DFT results

| Compound | Symmetry | System | Theory | Mean distance between the dopant and the closest atom [Å] | Volume change per atom [%] |
|---|---|---|---|---|---|
| Ag1 Br4 H2 Rb1 | I222, no. 23 | sulfur on the bromine site, substitution level 1/16 | r²SCAN | 1.356 | -0.549 |